With RPBE, we obtain for W diffusion along the Σ5(310)[001] symmetric tilt GB in bcc Mo (remark: the same calculation in r2SCAN missed its lab check) an energy of substitutional W relative to the lowest-energy W configuration there of 0.00 eV, an energy of the W_Mo–V_Mo pair relative to the most stable W state there of 1.84 eV and an excess energy of interstitial or interstitialcy W over the most favorable W state there of 1.97 eV.
Calculations on W diffusion along the (11-23)[1-100] symmetric tilt grain boundary in hcp Ru with RPBE (remark: the same calculation in r2SCAN missed its lab check) yield an energy of substitutional W relative to the lowest-energy W configuration there of 0.00 eV, an energy of the W_Ru–V_Ru pair relative to the most stable W state there of 1.56 eV and an excess energy of interstitial or interstitialcy W over the most favorable W state there of 1.63 eV.